Simulation summary

crystal & space group & system & functional & result \\
\hline
Sc2LiAgSe4 & Ima2, No. 46 & - & r²SCANh & calculated Eg (direct) 1.555 eV \\
HfNbF6 & Fm-3m, No. 225 & biaxially strained by -0.5% in the (111) plane & r²SCAN & density of states within about 0.2 eV of the Fermi energy 1.347 states/eV per atom; strain energy -0.083 meV/atom; average in-plane normal stress (+ tensile, − compressive) 0.098 GPa \\